Calculations on AuAsF6 (space group C2/c, No. 15) with r2SCAN yield an energy separation ΔE to the next valence band of 0.00 eV.
Calculations on Y3Bi2Se (space group P-3m1, No. 164) with r2SCAN+rVV10 yield a Bi-site V_zz of 3.16 ×10²¹ V/m², an asymmetry parameter of the electric field gradient at Bi of 0.00, an absolute value of the nuclear quadrupole coupling constant of bismuth of 32.3 MHz, a highest nuclear quadrupole resonance frequency of bismuth of 5.38 MHz, a Se-site V_zz of -5.09 ×10²¹ V/m² and an asymmetry parameter of the electric field gradient at Se of 0.00.
Calculations on Y6Ru5In (space group Cmmm, No. 65) with r2SCAN yield an interband part of Im ε(ω) at a photon energy of 0.5 eV of 88, an interband part of Im ε(ω) at a photon energy of 0.75 eV of 75, an interband part of Im ε(ω) at a photon energy of 1 eV of 40, an interband part of Im ε(ω) at a photon energy of 1.25 eV of 24, an interband part of Im ε(ω) at a photon energy of 1.5 eV of 18 and an interband part of Im ε(ω) at a photon energy of 2 eV of 11.
With r2SCAN+rVV10, we obtain for Rb3Na3CdI8 (space group R-3m, No. 166) an enthalpy of formation of -1.39 eV/atom.
Calculations on Y4Mg7Si6 (space group C2/m, No. 12) with r2SCAN yield a closest Mg–Si contact distance of 2.56 Å and a closest Y–Si contact distance of 2.98 Å.
With r2SCAN, we obtain for MgHfO3 (space group R3c) a theoretical dE_g^dir/d ln V of -4.44 eV and a bulk modulus of elasticity of 171 GPa.
With r2SCAN, we obtain for NaSc3(H2PO3)6(HPO3)2 (space group P-1, No. 2) a B/G of 1.67, a speed of longitudinal sound waves of 4.85 km/s, a transverse sound velocity of 2.80 km/s, a Debye sound velocity v_D of 3.11 km/s, a T_Debye of 410 K and a κ_L,min of 1.1 W/m·K.
Calculations on ScTi2ZnC (space group P4/mmm, No. 123) with r2SCAN yield a real part of the dielectric function at 633 nm of 7.2 and an imaginary part of the dielectric function at 633 nm of 17.
Calculations on CaY5Ag4 (space group P4/mmm) with r2SCAN yield a CIELAB lightness L* of 75, a redness (a*) of 4, a yellowness (b*) of 12 and a CIELAB chroma of 13.
With r2SCAN+rVV10, we obtain for Sr2InGeTe5 (space group Cmc21) an In 5s electron count per atom (filled states) of 1.1, a mean energy of the filled indium 5s states measured from the Fermi level of -6.13 eV, an In 5p electron count per atom (filled states) of 1.8, a Ge 4s electron count per atom (filled states) of 1.8, a mean energy of the filled germanium 4s states measured from the Fermi level of -7.41 eV and a Ge 4p electron count per atom (filled states) of 2.2.
With r2SCAN+U+rVV10, we obtain for Cs3Mo2Br9 (space group P63/mmc) a m_e* of 2.80 mₑ.
Calculations on Na3LaTb2S6 (space group C2/m, No. 12) with r2SCAN yield an average partial charge on sodium by Bader partitioning of 0.87 e, an average partial charge on lanthanum by Bader partitioning of 1.91 e, an average partial charge on terbium by Bader partitioning of 1.96 e and an average partial charge on sulfur by Bader partitioning of -1.41 e.
Calculations on Ni2RhPt (space group P4/mmm, No. 123) with r2SCAN yield a Ni local moment of 1.00 μ_B, a Rh local moment of 0.97 μ_B and a Pt local moment of 0.32 μ_B.
With HSE06, we obtain for AuSn2Se4 (space group Cc, No. 9) a theoretical SOC-corrected band gap of 0.00 eV.
Calculations on FePdPtZn (space group I-4m2, No. 119) with r2SCAN yield a DOS at E_F of 0.33 per eV per atom.
With r2SCAN, we obtain for L12 CoNi3 (space group Pm-3m) a ħω_p (intraband, unscreened) of 7.08 eV, a first (lowest) plasmon energy of 11.59 eV, a −Re(ε)/Im(ε) at a wavelength of 633 nm of 0.66, an α_s (opaque sample) of 26 %, a light transmittance τ_v of a 10 nm layer of 19 % and an absorptive part ε_2 of the interband dielectric function averaged from 800 to 2500 nm of 38.
Calculations on Nb6FeRh (space group I4/mmm, No. 139) with r2SCAN yield a N_4d(E_F) of Nb in states/(eV·Nb atom) of 0.75, a N_3d(E_F) of Fe in states/(eV·Fe atom) of 0.76 and a N_4d(E_F) of Rh in states/(eV·Rh atom) of 0.52.
Calculations on Cs2CeUSe6 (space group Fm-3m) with HSE06 yield a theoretical bandgap energy of 0.80 eV.
With r2SCAN, we obtain for MnCo2Zn (space group Imm2, No. 44) a Drude plasma frequency of 5.59 eV, an RMS Fermi velocity of 5.92 ×10⁵ m/s, a bulk resistivity × electron mean free path of 12.4 ×10⁻¹⁶ Ω m², a lowest plasma frequency ω_p of 5.29 eV, a largest principal plasma frequency of 5.90 eV and a ρλ product along the best axis of 11.6 ×10⁻¹⁶ Ω m².
With r2SCAN, we obtain for Sr3Au4Si4 (space group Immm) a resistivity–mean free path product along the worst axis of 27.2 ×10⁻¹⁶ Ω m².
Calculations on OsBrCl6 (space group C2/c, No. 15) with r2SCAN+rVV10 shifted to the HSE06 gap yield a RI at 589 nm (along b) of 2.44, a principal refractive index at 589 nm (axis inclined 36° to c) of 2.69 and an index of refraction at 46° to the a-axis for a wavelength of 589 nm of 3.55.
Calculations on SrAu4Al4 (space group I4/m, No. 87) with r2SCAN (remark: metallic, and in good metals electrons carry most of the heat) yield a B/G of 2.39, a speed of longitudinal sound waves of 4.04 km/s, a transverse sound velocity of 2.09 km/s, a Debye sound velocity v_D of 2.34 km/s, a T_Debye of 254 K and a κ_L,min of 0.61 W/m·K.
With r2SCAN+U, we obtain for Sr2FeGeO6 (space group Fm-3m, No. 225) a N_4d(E_F) of Sr in states/(eV·Sr atom) of 0.014, a N_3d(E_F) of Fe in states/(eV·Fe atom) of 0.39, a N_4s(E_F) of Ge in states/(eV·Ge atom) of 0.002, a N_4p(E_F) of Ge in states/(eV·Ge atom) of 0.041 and a N_2p(E_F) of O in states/(eV·O atom) of 0.48.
Calculations on Au3Ga2Te4 (space group C2/c) with r2SCAN+rVV10 yield a Drude plasma frequency of 1.35 eV, an RMS Fermi velocity of 3.97 ×10⁵ m/s, a bulk resistivity × electron mean free path of 117 ×10⁻¹⁶ Ω m², a lowest plasma frequency ω_p of 0.53 eV, a largest principal plasma frequency of 2.17 eV and a ρλ product along the best axis of 48.3 ×10⁻¹⁶ Ω m².
With r2SCAN, we obtain for BaB4O6F2 (space group P21/c, No. 14) an enthalpy of formation of -2.96 eV/atom.
With r2SCAN+U+rVV10, we obtain for RbCuSbCl6 (space group P1, No. 1) a total magnetic moment per atom of 0.00 μB per atom.
Calculations on Ag2NiFeF7 (space group Imma) with r2SCAN+U yield a C44 of 31.0 GPa, a C55 of 26.4 GPa and a C66 of 35.7 GPa.
Calculations on PbAc2NiO6 (space group C2/m, No. 12) with HSE06 yield a theoretical bandgap energy of 2.30 eV.
Calculations on SrSbS3 (space group Pnma, No. 62) with r2SCAN yield an absolute value of the nuclear quadrupole coupling constant of antimony of 97.5 MHz and a highest nuclear quadrupole resonance frequency of antimony of 29.3 MHz.
Calculations on CaPd3As2 (space group C2/m, No. 12) with r2SCAN yield a N_3d(E_F) of Ca in states/(eV·Ca atom) of 0.20, a N_4d(E_F) of Pd in states/(eV·Pd atom) of 0.33, a N_4s(E_F) of As in states/(eV·As atom) of 0.036 and a N_4p(E_F) of As in states/(eV·As atom) of 0.48.
Calculations on SmRu4Sn6 (space group I-42m, No. 121) with r2SCAN (remark: 4f levels left out) yield a theoretical SOC-corrected band gap of 0.00 eV.
With r2SCAN, we obtain for YRe4Si2 (space group P42/mnm, No. 136) a reflectivity at 450 nm of 53 %, a reflectivity at 550 nm of 48 %, a reflectivity at 633 nm of 48 % and a reflectivity at 650 nm of 48 %.